We ran HSE06 on schafarzikite-type ZnSb$_{2}$O$_{4}$ and found that its magnetic moment per atom is 0.00 μB per atom.
When Ca3Gd9Al13Si7O44N4 (C2) is calculated with r²SCAN, the ΔH$_{f}$ is -3.25 eV per atom.
When Rb$_{2}$Ni$_{9}$In$_{7}$ (No. 164) is calculated with r2SCAN+rVV10, the proportion of the equilibrium particle surface occupied by the dominant facet type is 78 % and the crystal elongation from the Wulff construction is 1.
When the (101) surface of Ti6AlSnO (Pmn21) is calculated with r²SCAN, the surface formation energy is 1.74 J/m².
We ran r²SCAN on the (001) surface of Ti2GeSi2Te (P4mm) and found that its surface formation energy is 0.37 J/m².
When TiAg$_{2}$Al$_{5}$ (No. 129) is calculated with r²SCAN, the density ρ is 5.19 g/cm^3, the E$_{hull}$ (compound itself excluded from the hull) is 29 meV atom⁻¹, the cohesive energy is 3.76 eV per atom and the total density of states (TDOS) at E$_{F}$ is 0.18 per eV per atom.
We ran r2SCAN+rVV10 on Na$_{3}$InSb$_{2}$ (No. 72) and found that its K$_{0}$ is 22 GPa.
We ran r²SCAN on NaSc2Ti6Mo2N11 (R-3m) and found that its K$_{0}$ is 245 GPa.
When MoZn$_{4}$In$_{7}$Sn$_{4}$Sb$_{15}$I (No. 1) is calculated with r2SCAN+rVV10, the G is 20 GPa and the modulus of elasticity is 53 GPa.
We ran HSE06 on MgAl$_{2}$GeP$_{4}$ (No. 121) and found that its calculated bandgap energy is 2.18 eV.
We ran r2SCAN+rVV10 on BaCa2Te3 (P-3m1) and found that its G is 23 GPa and its modulus of elasticity is 58 GPa.
When Ta4Nb3Te14 (Ama2) is calculated with r2SCAN+rVV10, the density ρ is 7.64 g/cm^3, the E$_{hull}$ (compound itself excluded from the hull) is 34 meV atom⁻¹ and the cohesive energy is 4.67 eV per atom.
When SbPO4 (P21/m) is calculated with HSE06, the ΔH$_{f}$ is -1.94 eV per atom.
When CaMnPt$_{6}$Al$_{2}$ (No. 139) (elements: metals) is calculated with r²SCAN, the ΔE for the lowest-energy site swap of two unlike atoms is -0.40 eV.
When SrIn2I8 (C2/m) is calculated with optB86b-vdW, the ΔH$_{f}$ is -0.79 eV per atom.
We ran PBE0 on BaY2SiO3N2 (Fmmm) and found that its magnetic moment per atom is 0.00 μB per atom.
We ran r²SCAN on Be$_{4}$Al$_{2}$O$_{7}$ (No. 20) and found that its density ρ is 3.27 g/cm^3 and its cohesive energy is 6.17 eV per atom.
When Ta$_{9}$Au$_{2}$(001) surface (No. 129) (slab: large) is calculated with RPBE, the E$_{ads}$ of CO (RPBE) is -0.34 eV.
We ran r²SCAN on Tl$_{8}$Ru$_{8}$O$_{27}$ (No. 115) and found that its largest atomic magnetic moment is 1.11 Bohr magnetons, its net magnetization is 0.00 T, its magnitude of the spin polarisation of the Fermi-level density of states is 0.00 % and its energy of the lowest non-ferromagnetic order relative to the ferromagnetic state is -40 meV per magnetic atom.
We ran HSE06 on Rb$_{5}$AgP$_{2}$ (No. 194) and found that its calculated bandgap energy is 0.80 eV.
We ran r2SCAN+rVV10 on HgAl2TeSe3 (P1) and found that its magnetic moment per atom is 0.00 μB per atom.
When the (111) surface of Ni4Zn3Ge (Im-3m) (no spin) is calculated with r²SCAN, the surface formation energy is 1.70 J/m².
When Ni$_{5}$Ge$_{3}$(0001) surface (No. 166) (spin polarisation off) is calculated with r²SCAN, the vacuum work function is 4.76 eV.
When YZn$_{3}$AlTi$_{3}$O$_{12}$ (No. 148) is calculated with HSE06, the calculated minimum vertical gap between the valence and conduction bands is 3.93 eV.
We ran r²SCAN on Hf$_{2}$GaC (No. 166) and found that its ΔH$_{f}$ is -0.77 eV per atom.
We ran r2SCAN+rVV10 on CsCuSiS$_{3}$ (No. 20) and found that its V/N is 25.9 Å^3/atom.
We ran HSE06 on LiCaCuZrF$_{8}$ (No. 82) and found that its calculated bandgap energy is 3.91 eV.
We ran r²SCAN on Ta$_{7}$Nb$_{2}$Au$_{4}$C$_{6}$ (No. 10) and found that its density ρ is 14.52 g/cm^3, its E$_{hull}$ (compound itself excluded from the hull) is 43 meV atom⁻¹ and its total density of states (TDOS) at E$_{F}$ is 0.33 per eV per atom.
When MnFe$_{4}$Ga (No. 2) is calculated with r²SCAN, the V/N is 12.5 Å^3/atom.
When Al4SiAs2Te (I-4) is calculated with r²SCAN, the density ρ is 3.49 g/cm^3, the E$_{hull}$ (compound itself excluded from the hull) is 30 meV atom⁻¹ and the cohesive energy is 3.78 eV per atom.
When BiSn$_{5}$Se$_{6}$ (No. 12) is calculated with rev-vdW-DF2, the magnetic moment per atom is 0.00 μB per atom.
When Ba$_{2}$CuNb$_{3}$O$_{10}$ (No. 123) is calculated with r²SCAN, the V/N is 15.9 Å^3/atom.